First-principles data

monoclinic BiO2 in C2/c, No. 15 by PBEsol => m_h* (harmonic average over directions) 1.818 m0
monoclinic C4H4I2HgN2 in C2/c, No. 15 by LDA (remark: doubtful: it relaxed to a cell whose proportions differ from the given one's by over 8%) => m_h* (harmonic average over directions) 0.517 m0
tetragonal Ge2OF2 in P42/nmc, No. 137 by LDA => m_h* (harmonic average over directions) 0.854 m0
monoclinic MgCu2SiSSe3 in Cm, No. 8, -0.8% (001) biaxial strain by MS2 => m_h* (harmonic average over directions) 0.541 m0
orthorhombic Cu2ZnSiS4 in Pmn21, No. 31, +4.5% strain along [010], no Poisson relaxation by PBEsol => m_h* (harmonic average over directions) 0.685 m0, strain energy 14.08 meV/atom, σ_uniaxial (tensile > 0) 5.665 GPa
tetragonal Ca2SnSiP4 in I-4, No. 82 by GLLB-SC => m_h* (harmonic average over directions) 0.514 m0
BeCd3Te3S in R3m by PBEsol (remark: doubtful) => m_h* (harmonic average over directions) 0.384 m0
tetragonal ZnLuAlTe4 in I-4, No. 82 by GAM => m_h* (harmonic average over directions) 1.660 m0
C11H15AuCl2N2O2 in P1 by r²SCAN+D3(BJ) (remark: doubtful) => m_h* (harmonic average over directions) 3.998 m0
cubic KCdF3 in Pm-3m, No. 221 by r²SCAN+rVV10 (remark: doubtful) => m_h* (harmonic average over directions) 1.002 m0
triclinic C4H9NO2Se in P-1, No. 2 by r²SCAN+D3(BJ) (remark: doubtful) => m_h* (harmonic average over directions) 2.644 m0
cubic Rb2KYF6 in Fm-3m, No. 225 by TPSS (remark: doubtful) => m_h* (harmonic average over directions) 6.392 m0